First-principles data

Q: What does optB86b-vdW give for Y3PdNiCuAl3 [P-6]?
A: The E_f is -0.68 eV/atom.